At the HISS level, the Ti₂Rh₆B (111) surface (Fm3̄m, No. 225) (d_slab = 13.5 Å) shows an average DOS within approximately ±0.2 eV of the Fermi level of 0.572 states/eV per atom. According to optPBE-vdW, Co₈Si (I4/mmm, No. 139) has an average DOS within approximately ±0.2 eV of the Fermi level of 1.090 states/eV per atom, a spin polarization ratio near the Fermi energy of -60.31 % and a largest atomic spin magnetic moment of 1.430 μ_B.